First-principles data

crystal & space group & system & theory & remark & result \\
\hline
ordered AlP$_{0.25}$Sb$_{0.75}$ & P3m1 & - & PBEsol & doubtful: the gap is so narrow that the bands may be crossed or inverted & calculated E$_g$^dir 0.141 eV \\
alpha-Sn & Fd-3m & -1% biaxial strain in the (110) plane & mBEEF & - & DOS near E$_F$ (about ±0.2 eV) 0.043 states/eV per atom; strain energy per atom 2.697 meV per atom; mean in-plane stress (negative in compression) -1.044 GPa \\
RbPN2 & Fd-3m & - & PBEsol & doubtful: two programs disagree under PBEsol & lowest ω$_{opt}$(Γ) (< 0 if imaginary) -115.6 cm⁻¹ \\
YScN$_2$ & Pmmn & -0.75% biaxial strain in the (001) plane & r²SCANh & - & calculated E$_g$^dir 1.013 eV \\
WRu$_2$Li & Fm$\bar{3}$m & on the lattice of WRu2Zn & HSE06 & - & DOS near E$_F$ (about ±0.2 eV) 0.595 states/eV per atom; Fermi-surface average of v$_F$ 4.746 10⁵ m/s \\
ordered HfS$_{1.25}$Te$_{0.75}$ & P3m1 & - & rVV10 & - & DOS near E$_F$ (about ±0.4 eV) 0.282 states/eV per atom; VRH shear modulus G 18.39 GPa; E$_{Hill}$ 46.73 GPa; c$_{11}$ 99.48 GPa; c$_{12}$ 22.06 GPa; c$_{13}$ 13.40 GPa \\
CaZnAgGa & F-43m & - & PET-OMAD-S (machine-learned potential) & - & K$_0$ 58 GPa \\
Sc4Rh4Te3S & P-43m & - & rev-vdW-DF2 & doubtful: it includes the strain energy of another functional's geometry & ΔH$_{mix}$ relative to ScRhTe (F$\bar{4}$3m) and ScRhS (F$\bar{4}$3m) 37.88 meV per atom \\